DFT results

Formula; Symmetry; Theory; Result
TlSrScCl6; P-31c; r²SCAN + SOC; "SOC-induced valence-band spin splitting 0.00 meV; valence-band spin-splitting coefficient α 0.00 eV Å; conduction-band spin splitting Δ_c 0.00 meV; linear spin-splitting coefficient of the conduction band 0.00 eV Å"
Ir5Sn6Bi; I4mm; DFT-r2SCAN; "average Bader volume per Ir atom 21.5 Å³; average Bader volume per Sn atom 18.8 Å³; average Bader volume per Bi atom 23.8 Å³"
Y2AuN; Cmcm; DFT-r2SCAN; "C11 169 GPa; C12 70.9 GPa; C13 56.6 GPa; C22 188 GPa; C23 95.0 GPa; C33 206 GPa"
RbScIn2Cl6; R-3; DFT-HSE06; "computed direct band gap 4.18 eV; computed SOC-corrected band gap 4.08 eV"
CaIrZnSn; C2/m; DFT-r2SCAN; "magnitude of e²qQ/h at the Zn site 26.0 MHz; max. NQR freq. (Zn) 7.81 MHz; zz component of the Sn electric-field-gradient tensor in its principal axis system 16.0 ×10²¹ V/m²; asymmetry parameter of the electric field gradient at Sn 0.24"
Cu12Ga3Al; P4/mmm; DFT-r2SCAN; "d_NN(Cu–Al) 2.57 Å; minimum Cu–Cu interatomic distance 2.57 Å; d_NN(Cu–Ga) 2.58 Å"
KAg2YCl6; R3; r²SCAN+rVV10; electron effective mass m* 0.46 mₑ
PdSnTe4; P2/m; r²SCAN+rVV10; "real part of the relative permittivity at 633 nm -20; imaginary relative permittivity (2nk) at 633 nm 22"
Ir4PdIn5; P4/mmm; DFT-r2SCAN; "C11 283 GPa; C12 111 GPa; C13 157 GPa; C33 222 GPa; C44 79.6 GPa; C66 72.0 GPa"
Ag2MgGeS4; Pmn21; DFT-r2SCAN; "Ag 4d orbital occupancy per atom 9.8; normalized first moment of the occupied Ag 4d projected density of states about the VBM -2.99 eV; Ge 4s orbital occupancy per atom 1.2; normalized first moment of the occupied Ge 4s projected density of states about the VBM -10.56 eV; Ge 4p orbital occupancy per atom 2.2; S 3p orbital occupancy per atom 4.9"
Al2PuAmO6; Cm; DFT-r2SCAN; "magnetization 1.21 T; spin polarisation P(E_F) 100 %"
CuNbO3; C2/m; DFT-r2SCAN; "average Bader volume per Cu atom 16.1 Å³; average Bader volume per Nb atom 9.3 Å³; average Bader volume per O atom 14.5 Å³"